DFT results

orthorhombic Mg$_{2}$Pd$_{3}$Au$_{3}$ in Pmmm was studied in DFT (r2SCAN), where its Im ε$_{inter}$ at ħω = 0.5 eV equals 22, its Im ε$_{inter}$ at ħω = 0.75 eV equals 20, its Im ε$_{inter}$ at ħω = 1 eV equals 33, its Im ε$_{inter}$ at ħω = 1.25 eV equals 37, its Im ε$_{inter}$ at ħω = 1.5 eV equals 31 and its Im ε$_{inter}$ at ħω = 2 eV equals 19.
Within DFT (r2SCAN), orthorhombic Ag$_{6}$InBi in Pmm2 is found to have a nearest-neighbour Ag–Ag distance of 2.90 angstrom, a nearest-neighbour bond length d(Ag–In) of 2.96 angstrom and a nearest-neighbour bond length d(Ag–Bi) of 3.05 angstrom.
Within r2SCAN+rVV10, monoclinic Ba$_{8}$CuN$_{2}$ in C2/m is found to have a D(E$_{F}$) of 0.61 per eV per atom.
LiAgCu2O2 in Ibam was studied in hybrid DFT (HSE06), where its computed band-gap energy equals 2.14 eV.
Cr5Rh6Ge in Immm was studied in DFT (r2SCAN), where its formation energy from the elements equals -0.25 eV/atom.
tetragonal Cu$_{3}$Ag in P4/nmm was studied in DFT (r2SCAN), where its Cu 3d contribution to N(E$_{F}$) in states per eV per Cu atom equals 0.092 and its Ag 4d contribution to N(E$_{F}$) in states per eV per Ag atom equals 0.048.
monoclinic La$_{3}$Th$_{2}$UN$_{6}$ in C2/m was studied in DFT (r2SCAN), where its abs(m$_{spin}$) on U (SOC) equals 0.67 μB.
Within DFT (r2SCAN), orthorhombic Ba$_{4}$InSbO$_{8}$ in Cmmm is found to have an elastic constant C$_{44}$ of 40.9 GPa, an elastic constant C$_{55}$ of 64.1 GPa and an elastic constant C$_{66}$ of 43.5 GPa.
rhombohedral K$_{2}$LiAlF$_{6}$ was studied in DFT (r2SCAN), where its shear modulus μ equals 31.4 GPa, its E-modulus equals 78.4 GPa, its Poisson coefficient equals 0.25, its density ρ equals 3.04 g/cm³, its bulk modulus of elasticity equals 52.0 GPa and its A^U equals 0.16. Experimentally, K2LiAlF6 (high-temperature form, P3m1) has a density of 2.996 g/cm³ (single crystal, directly measured density).
monoclinic CdAsSe$_{2}$Cl in C2/m was studied in r2SCAN+rVV10, where its Cl quadrupolar coupling constant C$_{Q}$ (absolute value) equals 15.1 MHz and its Cl NQR frequency ν$_{NQR}$ (highest line) equals 7.81 MHz.
orthorhombic VFeIrPt in Pmmm was studied in DFT (r2SCAN), where its D(E$_{F}$) equals 0.49 per eV per atom.
EuRuB in P4/nmm was studied in r2SCAN+rVV10, where its Eu-site V$_{zz}$ equals -10.8 ×10²¹ V/m², its electric field gradient asymmetry η at the europium nucleus equals 0.00, its Eu quadrupolar coupling constant C$_{Q}$ (absolute value) equals 236 MHz, its Eu NQR frequency ν$_{NQR}$ (highest line) equals 70.7 MHz, its Ru-site V$_{zz}$ equals 17.1 ×10²¹ V/m² and its electric field gradient asymmetry η at the ruthenium nucleus equals 0.00.
Within r2SCAN+rVV10, monoclinic Sr$_{2}$ZnInN in P2$_{1}$/m is found to have an In quadrupolar coupling constant C$_{Q}$ (absolute value) of 373 MHz, an In NQR frequency ν$_{NQR}$ (highest line) of 61.9 MHz, a N-site V$_{zz}$ of 2.36 ×10²¹ V/m², an electric field gradient asymmetry η at the nitrogen nucleus of 0.46, a N quadrupolar coupling constant C$_{Q}$ (absolute value) of 1.16 MHz and a N NQR frequency ν$_{NQR}$ (highest line) of 1.01 MHz.
Within r2SCAN+U+rVV10, monoclinic KCa$_{2}$MnCl$_{8}$ in P2/m is found to have a nearest-neighbour bond length d(Mn–Cl) of 2.31 angstrom, a nearest-neighbour bond length d(Ca–Cl) of 2.71 angstrom and a nearest-neighbour bond length d(K–Cl) of 2.93 angstrom.
Within DFT (r2SCAN), orthorhombic LaCo$_{2}$Zn$_{3}$ in Pmma is found to have a formation energy from the elements of -0.12 eV/atom.
Within DFT (r2SCAN), tetragonal TlCu$_{4}$Se$_{3}$ in P4/mmm is found to have a V/N of 19.4 Å³/atom.
orthorhombic KTaV$_{2}$O$_{8}$ in Pnma was studied in DFT (r2SCAN), where its average net Bader charge per K atom equals 0.91 e, its average net Bader charge per Ta atom equals 3.10 e, its average net Bader charge per V atom equals 2.28 e and its average net Bader charge per O atom equals -1.07 e.
rhombohedral Tb$_{7}$FeI$_{12}$ in R$\bar{3}$ was studied in r2SCAN+rVV10, where its elastic constant C$_{11}$ equals 43.3 GPa, its elastic constant C$_{12}$ equals 12.6 GPa, its elastic constant C$_{13}$ equals 11.4 GPa, its elastic constant C$_{33}$ equals 40.0 GPa, its elastic constant C$_{44}$ equals 13.7 GPa and its elastic constant C$_{14}$ equals 2.7 GPa.
Ra3PaO6 in R-3 was studied in DFT (r2SCAN), where its 6d orbital population per Pa atom (occupied states) equals 1.7, its band center ε_6d − E$_{F}$ of occupied Pa states equals -2.41 eV, its 5f orbital population per Pa atom (occupied states) equals 1.6, its band center ε_5f − E$_{F}$ of occupied Pa states equals -1.30 eV, its 2p orbital population per O atom (occupied states) equals 5.0 and its band center ε_2p − E$_{F}$ of occupied O states equals -1.44 eV.
tetragonal Cs$_{2}$KRuOF$_{5}$ in I4mm was studied in hybrid DFT (HSE06), where its computed minimum direct band gap equals 3.33 eV.
Within DFT (r2SCAN), trigonal YScS in P3m1 is found to have a resistivity × MFP, worst axis of 97.2 ×10⁻¹⁶ Ω m².
monoclinic MnHfF$_{6}$ in C2/m was studied in r2SCAN+U+rVV10, where its Curie-Weiss temperature θ$_{CW}$ equals -0.96 K.
Within r2SCAN+U, monoclinic Li$_{4}$CrGeO$_{6}$ in C2 is found to have a m$_{e}$* of 8.00 m_0.
rhombohedral CsSmSe$_{2}$ in R$\bar{3}$m was studied in r2SCAN+rVV10, where its conduction-band effective mass parallel to the ab plane equals 0.44 m_0 and its electron effective mass along the c axis equals 0.59 m_0.
AgAuTeS3 in P21/m was studied in DFT (r2SCAN), where its elastic constant C$_{44}$ equals 18.4 GPa, its elastic constant C$_{55}$ equals 12.3 GPa, its elastic constant C$_{66}$ equals 24.0 GPa, its elastic constant C$_{15}$ equals 4.2 GPa, its elastic constant C$_{25}$ equals 3.5 GPa and its elastic constant C$_{35}$ equals 12.3 GPa.
Within DFT (r2SCAN), tetragonal ScZr$_{4}$N$_{5}$ in I4/m is found to have a visible transmittance T$_{vis}$ at a film thickness of 10 nm of 75 %, a width of the hyperbolic frequency range of 0.00 eV and an absorptive part ε$_{2}$ of the interband dielectric function averaged from 800 to 2500 nm of 20.
triclinic Rb$_{2}$TlNp$_{2}$O$_{7}$ in P$\bar{1}$ was studied in r2SCAN+U, where its 6d orbital population per Np atom (occupied states) equals 1.7, its occupied Np 6d band center relative to the valence band maximum equals -3.93 eV, its 5f orbital population per Np atom (occupied states) equals 3.6, its occupied Np 5f band center relative to the valence band maximum equals -1.88 eV, its 2p orbital population per O atom (occupied states) equals 4.6 and its occupied O 2p band center relative to the valence band maximum equals -2.73 eV.
cubic Cs$_{2}$SnGeI$_{6}$ in Fm$\bar{3}$m was studied in r2SCAN+rVV10 shifted to the HSE06 gap, where its long-wavelength refractive index equals 3.00, its high-frequency dielectric constant equals 8.99, its real part of the complex refractive index at 589 nm equals 3.02, its direct optical absorption onset E$_{onset}$ at 1 μm⁻¹ equals 0.65 eV, its computed offset of the absorption onset above the band gap equals 0.06 eV and its direct optical absorption onset E$_{onset}$ at 10 μm⁻¹ equals 1.56 eV.
orthorhombic Zr$_{5}$Ir$_{2}$In$_{4}$ in Pbam was studied in DFT (r2SCAN), where its average net Bader charge per Zr atom equals 1.33 e, its average net Bader charge per Ir atom equals -2.06 e and its average net Bader charge per In atom equals -0.63 e.
Within DFT (r2SCAN), tetragonal La$_{2}$FeIn$_{8}$ in P4/mmm is found to have a bulk modulus B of 58 GPa.
Within DFT (r2SCAN), orthorhombic Mg$_{2}$PdO$_{4}$ in Cmmm is found to have a shear modulus μ of 79.2 GPa, an E-modulus of 196 GPa, a Poisson coefficient of 0.24, a density ρ of 4.80 g/cm³, a bulk modulus of elasticity of 121 GPa and an A^U of 0.33.
Within DFT (r2SCAN), tetragonal PdAl$_{2}$ in I4/mmm is found to have a Pd 4d contribution to N(E$_{F}$) in states per eV per Pd atom of 0.13 and an Al 3p contribution to N(E$_{F}$) in states per eV per Al atom of 0.14.